{"compound": "rhombohedral Mg₂SnZn₂O₅", "space_group": "R3m", "method": "r²SCAN", "density [g cm⁻³]": 4.899, "⟨dNN⟩ [angstrom]": 1.999, "unit-cell parameter a [angstrom]": 3.237, "c [angstrom]": 42.37, "avg. NN distance at the Sn site (4 neighbors) [angstrom]": 2.301}
{"compound": "ScAlN2", "space_group": "Pmmn", "method": "r²SCAN", "density [g cm⁻³]": 4.201, "⟨dNN⟩ [angstrom]": 2.074, "unit-cell parameter a [angstrom]": 3.005, "b lattice parameter [angstrom]": 4.375, "c [angstrom]": 6.010, "avg. NN distance at the Al site (6 neighbors) [angstrom]": 2.097}
{"compound": "trigonal MnHgSeTe", "space_group": "P3m1", "method": "r²SCAN", "remark": "not the ground state", "V/N [Å^3/atom]": 30.5}
{"compound": "tetragonal LaPt₂Al₂", "space_group": "P4/mmm", "method": "PBEsol+SOC", "electronic density of states near the Fermi level (within about 0.2 eV) [states/eV per atom]": 0.600}
{"compound": "monoclinic LaBiInS₄Cl", "space_group": "Cm", "method": "GGA-PBEsol", "arithmetic mean of the Voigt and Reuss shear moduli [GPa]": 28.99, "Young's modulus E in the Hill approximation [GPa]": 73.16, "max. Γ phonon freq. (computed cell) [cm-1]": 294.5, "mixing energy relative to Bi₂InS₄Cl and La₂InS₄Cl in the C2/m structure [meV/atom]": -11.19, "Hill-averaged Poisson ratio": 0.262, "aggregate compressional wave velocity VP [km s⁻¹]": 3.979}
{"compound": "orthorhombic TiCuAl", "space_group": "Imma", "method": "EAM (force field)", "bulk modulus K [GPa]": 91}
{"compound": "LuAlO3", "space_group": "Pmc21", "method": "r²SCAN", "frequency of the lowest Γ-point optical mode (negative values denote imaginary frequencies) [cm-1]": 85.01, "mean κ_lat (T = 300 K) [W/(m K)]": 8.283, "lattice thermal conductivity (κxx + κyy + κzz)/3 at 300 K with one isotope per element [W/(m K)]": 8.287, "experiment": "LuAlO3 (perovskite, Pnma): thermal conductivity = 11 W/(m K) (single crystal, undoped, approximate literature average)"}
{"compound": "rhombohedral Ga₄AlN₂As₃", "space_group": "R3m", "system": "biaxially strained by +0.5% in the (0001) plane", "method": "PET-OMat-S (machine-learned potential)", "V/N [Å^3/atom]": 18.7}
{"compound": "MoN2F4", "space_group": "P-1", "system": "at 2 GPa", "method": "PBEsol+SOC", "net magnetization [μB per atom]": 0.28}
{"compound": "monoclinic YClBr₂", "space_group": "C2/m", "method": "HSE06+D3", "average distance between Br and its 2 nearest neighbours [angstrom]": 2.794}
{"compound": "Ga5Al3TeSe7", "space_group": "P3m1", "system": "-0.75% biaxial strain in the (0001) plane", "method": "r²SCAN+D3(BJ)", "remark": "without LO-TO splitting", "ω_max(Γ) [cm-1]": 462}
{"compound": "orthorhombic Ta₂WMoAs₄", "space_group": "Amm2", "system": "at the lattice parameters of Ta₂WMoP₄", "method": "GGA-PBEsol", "electronic density of states near the Fermi level (within about 0.2 eV) [states/eV per atom]": 0.365}
{"compound": "hcp Al", "space_group": "P6₃/mmc", "system": "[0001] axis strained uniaxially by -1.6%", "method": "HISS", "theoretical band gap [eV]": 0.00, "experiment": "unstrained Al (phase not stated): band gap = 0 eV (a metal, no gap)"}
{"compound": "trigonal CsNaCd₂Sb₂", "space_group": "P3̄m1", "method": "WC", "remark": "without LO-TO splitting", "ω_max(Γ) [cm-1]": 197}
{"compound": "trigonal Co₃NiCu₈", "space_group": "P3̄m1", "method": "EAM (force field)", "V/N [Å^3/atom]": 11.6}
{"compound": "tetragonal LaCo₂B₂", "space_group": "I4/mmm", "method": "HSE", "electronic density of states near the Fermi level (within about 0.2 eV) [states/eV per atom]": 0.276}